TaMo3Se8 (P-6m2), +1.6% biaxial strain in the (0001) plane | PBE+D3(BJ) | total energy per atom referenced to zero strain 6.413 meV atom⁻¹ | half-trace of the in-plane stress tensor (compression negative) 3.279 GPa
TiTaRu2 (Fm-3m) | MACE-MPA-0 (machine-learned potential) | lowest Γ-point phonon frequency excluding acoustic modes (imaginary reported as negative) 145.2 1/cm
SnMgAs$_2$ (R3m), uniaxial strain ∥ [11$\bar{2}$0]: +1.5% | PBEsol | total energy per atom referenced to zero strain 0.952 meV atom⁻¹ | axial stress under uniaxial loading (tensile positive) 0.744 GPa
spinel trigermanium tetranitride | PBE | electron band mass 0.40 m_e
ordered W$_{0.5}$Mo$_{0.5}$Se$_3$ (P4mm) | rSCAN (remark: doubtful: it includes the strain energy of another functional's geometry) | ΔH$_f$ 0.08 eV per atom
ordered Sn$_{0.25}$Ge$_{0.75}$ (P$\bar{6}$m2), (0001)-plane biaxial strain: -2% | B3PW91 (remark: doubtful) | theoretical VBM–CBM gap 0.27 eV
InGaS2 (P4/mmm) | PET-OMAD-S (machine-learned potential) | single-crystal elastic constant C44 20.69 GPa | Hill-averaged Poisson ratio 0.350 | longitudinal wave speed c$_L$ in a polycrystal 4.307 km/s | transverse acoustic velocity v$_T$ in polycrystalline form 2.067 km/s | Θ$_D$ (elastic) 255.2 K
Ti$_2$ZrPb$_3$O$_9$ (Cmm2) | SevenNet-0 (machine-learned potential) | ΔH$_f$ -2.39 eV per atom
Al$_2$InScN$_4$ (Aem2) | PBEsol | electron band mass 0.28 m_e
ReMoW$_2$S$_8$ (P$\bar{6}$m2), 1.5 GPa | r2SCAN+D3(BJ) | volumetric strain -2.931 %
FeBiSc$_2$O$_6$ (Cm) | PBE | electron band mass 5.09 m_e
h-boron nitride, -2.4% [0001] uniaxial strain, lateral dimensions fixed | PBE0@PBE | theoretical VBM–CBM gap 5.33 eV; vs lab value: unstrained BN (hexagonal, P63/mmc): band gap 6.4 eV (approximate)
Zn$_6$CdO$_7$ (Imm2) | LDA | hole eff. mass (directional harmonic avg.) 0.352 m_e
ordered In$_{0.5}$Ga$_{0.5}$Sb (Pmn2$_1$) | PBEsol0 | theoretical VBM–CBM gap 0.94 eV; vs lab value: In0.5Ga0.5Sb (alloy, F-43m): band gap 0.43 eV
Al$_2$InYO$_6$ (P$\bar{3}$m1), cell parameters taken from ScInAl$_2$O$_6$ | GW (G0W0@PBE) | theoretical smallest direct gap 5.355 eV
Ge$_2$Al$_2$Se$_5$ (P$\bar{3}$m1) | PET-MAD-S 1.6 (machine-learned potential) (remark: doubtful: it includes the strain energy of another functional's geometry) | ΔH$_f$ -0.56 eV per atom